DFT results

We ran r²SCAN+U on CuMg2IrO6 (space group P21/c) and found that its quadrupole coupling size (Mg) is 7.26 MHz and its highest NQR line (Mg) is 2.09 MHz. We ran DFT-HSE06 on LiSrAl₃N₄ (space group P1̄, No. 2) and found that its calculated band gap is 4.09 eV. Experiment gives it an optical gap of 4.7 eV. When CsGaS₂-mC16 is calculated with r²SCAN+rVV10, the bulk over shear modulus is 2.09, the longitudinal sound speed is 2.91 km/s, the transverse sound speed is 1.57 km/s, the mean sound speed is 1.75 km/s, the Debye temperature is 168 K and the minimum lattice thermal conductivity is 0.35 W/(m K). We ran DFT-r2SCAN on La6ZrO12 (space group R-3) and found that its net magnetic moment is 0.11 μB per atom.